Computed values

Ti2S (No. 194), at the lattice parameters of Ti2Se by DFT (r2SCAN) -> bulk elastic modulus 91 GPa
La3Ni2Sn7 (No. 65) by optPBE-vdW -> electronic density of states near the Fermi level (within about 0.4 eV) 0.453 states/eV per atom
Ga4NPAs2 (No. 115) by PET-MAD-S 1.6 (machine-learned potential) -> volume per atom 18.9 Å^3/atom
ordered HgS0.75Te0.125Se0.125 (No. 6) by DFT (r2SCAN) (remark: doubtful: two programs disagree under PBEsol) -> E_f -0.18 eV atom⁻¹
MgBeMn2Te4 (No. 160) by DFT (r2SCAN) (remark: not the ground state) -> E_f -0.61 eV atom⁻¹
CaCuFeGe2 (No. 119) by DFT-PBEsol (remark: not the ground state) -> lattice parameter a 4.055 Å, cell parameter along the c axis 10.24 Å, mass density 6.012 g/cm³, average nearest-neighbour interatomic distance 2.543 Å
RhIn3 (No. 136) by DFT (r2SCAN) -> electronic density of states near the Fermi level (within about 0.4 eV) 0.306 states/eV per atom
Pd2Ge (No. 129), (001) in-plane biaxial strain of +2.4%, no out-of-plane cell relaxation by SG4 -> electronic density of states near the Fermi level (within about 0.2 eV) 0.198 states/eV per atom, energy difference ΔE with respect to the unstrained lattice 18.14 meV/atom, ⟨σ_∥⟩ (tension positive) 7.650 GPa
ordered PbS0.6Se0.4 (No. 71) by DFT-PBEsol -> Debye temperature from elastic constants 220.3 K
V3B2 (No. 127) by SCAN -> R(589 nm) 53.78 %, refractive index at 589 nm 3.606, Im(ñ) at 589 nm 3.161, refractive index at 193 nm 1.919, Im(ñ) at 193 nm 2.531
HfZr2Ru4Ge4 (Immm) by DFT-PBEsol -> bulk elastic modulus 195 GPa
BaVSbO6 (P312) by DFT-PBEsol -> energy at which optical absorption first reaches 10 per micrometre 2.486 eV, R(589 nm) 20.64 %, refractive index at 589 nm 2.663, Im(ñ) at 589 nm 0.070, refractive index at 193 nm 1.595, Im(ñ) at 193 nm 1.067
MgGa2SnN4 (No. 25), [010] axis strained uniaxially by -2.4% by SevenNet-l3i5 (machine-learned potential) -> energy difference ΔE with respect to the unstrained lattice 4.663 meV/atom, σ (uniaxial, tension positive) -4.835 GPa
Hf2VS4Te2 (No. 8) by HSE06+D3(BJ) -> net magnetization 0.20 μB/atom
NiAgB2F8 (No. 164) by revTPSS -> net magnetization 0.10 μB/atom
RbAlS2 (No. 15) by TASK -> computed bandgap energy 5.80 eV
C10H16N4O4 (P21/c), at 1 GPa by rVV10 -> computed bandgap energy 2.99 eV
CdAuF5 (No. 2), -1.5% biaxial strain parallel to (001) by DFT-PBEsol -> directional harmonic mean hole mass ⟨1/m_h*⟩⁻¹ 1.933 m0, energy difference ΔE with respect to the unstrained lattice 1.552 meV/atom, ⟨σ_∥⟩ (tension positive) -1.023 GPa
Y6AgIn5 (Cmmm) by PET-MAD-S 1.6 (machine-learned potential) (remark: without LO-TO splitting) -> highest Γ-point phonon frequency 171 cm^-1
Mg2Cd2ZnSe5 (Imm2) by r²SCAN0 -> R(589 nm) 14.60 %, refractive index at 589 nm 2.237, Im(ñ) at 589 nm 0.000, refractive index at 193 nm 2.680, Im(ñ) at 193 nm 0.901
Al2Si2P3Br3, isolated sheet by evGW0@PBEsol -> computed direct gap E_g,dir 4.305 eV
Na5CuN2 (No. 139), [001] axis strained uniaxially by +0.5% by WC -> volume per atom 23.1 Å^3/atom
BiInSb2Te6 (No. 5), ordering with C2 symmetry, 54% of pairs unlike by PET-OMAD-S (machine-learned potential) -> volume per atom 31.0 Å^3/atom
ordered Zn0.75Hg0.25S0.25Se0.75 (No. 6) by LMBJ -> directional harmonic mean hole mass ⟨1/m_h*⟩⁻¹ 0.480 m0
LaPtAuGa2 (No. 129) by DFT (LDA) -> electronic density of states near the Fermi level (within about 0.2 eV) 0.537 states/eV per atom
Na2HgSnS2Te2 (No. 42), uniaxial [001] strain of +1.5%, laterally clamped by DFT-PBEsol -> electronic density of states near the Fermi level (within about 0.2 eV) 0.100 states/eV per atom, energy difference ΔE with respect to the unstrained lattice 0.712 meV/atom, σ (uniaxial, tension positive) 0.563 GPa
Ga2Al2B3As7 (R3m), at 15 GPa by DFT (r2SCAN) -> volume per atom 16.6 Å^3/atom
Be2Sn2P3Bi (No. 5) by PET-OMAD-S (machine-learned potential) -> wavenumber of the lowest-lying optical phonon at the Brillouin zone centre (negative if imaginary) 74.89 cm^-1
CaAgSn2 (No. 129) by vdW-DF-cx -> electronic density of states near the Fermi level (within about 0.2 eV) 0.484 states/eV per atom
HBr phase III (Cmc21), -1.2% biaxial strain in the (001) plane by MACE-MPA-0+D3(BJ) (machine-learned potential) (remark: doubtful: it relaxed to a cell whose proportions differ from the given one's by over 8%) -> energy difference ΔE with respect to the unstrained lattice 0.119 meV/atom, ⟨σ_∥⟩ (tension positive) -0.068 GPa
La2ZnPtO6 (No. 12) by DFT (r2SCAN) -> E_f -2.49 eV atom⁻¹
C2H6Zn (No. 14), pressurized to 4 GPa by r²SCAN+D4 -> volume per atom 7.6 Å^3/atom